We ran PET-OMat-S+D3(BJ) (machine-learned potential) on Ga2AlP2N (Cm) and found that its formation energy per atom is -0.48 eV per atom.
When HfSiC2 (No. 156) is calculated with DFT-PBE, the formation energy per atom is -0.08 eV per atom.